Simulation summary

Q: What does r²SCAN give for a defect pair of a Ga vacancy and Mg replacing Ga (V_Ga–Mg_Ga) in ZB gallium arsenide (in the q = -2 charge state) (remark: such values missed their lab check; one k-point can split like atoms by about 0.3 eV)?
A: The As 3d E_B(defective) − E_B(pristine) in the initial-state picture for an atom 1.5 Å from the defect centre is -0.26 eV, the initial-state As 3d core-level binding-energy shift relative to the perfect crystal, averaged over 2 atoms 2.9 Å from the defect center is -1.15 eV, the initial-state As 3d core-level binding-energy shift relative to the perfect crystal, averaged over 2 atoms 3.3 Å from the defect center is -0.95 eV, the As 3d E_B(defective) − E_B(pristine) in the initial-state picture for an atom 3.7 Å from the defect centre is 0.17 eV and the As 3d E_B(defective) − E_B(pristine) in the initial-state picture for an atom 4.3 Å from the defect centre is -0.69 eV.